* (11-20)-cut slab of B4 (wurtzite, P63mc) AlN with 12 cationic layers and vacuum on both sides, zero adsorbate coverage: r2SCAN+rVV10 (remark: not checked against measurements) diagonal component of the surface stress tensor along the 4.97 Å cell edge (tension positive) -0.73 N/m, in-plane surface stress normal to the 4.97 Å lattice vector (positive = tensile) -0.73 N/m, surface shear stress magnitude along the 4.97 Å cell vector 0.00 N/m